First-principles data

H_i near the a-HfO2/1L-WS2 interface, 4.3 Å into the amorphous HfO2 from interface 1, bonded to 1 Hf + 1 O at charge +1, bonded to 2 Hf at charge -1 by TASK (remark: one site in one model; its depth differs with its charge; the same calculation in HSE06 missed its lab check) -> effective Hubbard correlation energy U of the defect at charge 0 -4.07 eV
near-interface In vacancy at HfO2 on In-terminated InAs(001), 3.5 Å into the InAs from interface 2, the lower cation-terminated (001) face of InAs against HfO2, at a site bonded to 4 As by HSE (remark: one site in one model; not converged with the cell's size; this method missed its lab check) -> effective Hubbard correlation energy U of the defect at charge -1 0.78 eV
V_O near the a-HfO2/a-Al2O3 interface, 0.1 Å into the amorphous Al2O3 from interface 1, at a site bonded to 1 Al + 2 Hf by TASK (remark: one site in one model; the same calculation in HSE06 missed its lab check) -> effective Hubbard correlation energy U of the defect at charge -1 0.69 eV
a Ge vacancy near the interface of pseudomorphic Ge on Si(001), 5.1 Å into the Ge from interface 1, at a site bonded to 4 Ge by r²SCAN (remark: one site in one model; the same calculation in HSE06 missed its lab check) -> effective Hubbard correlation energy U of the defect at charge -1 0.20 eV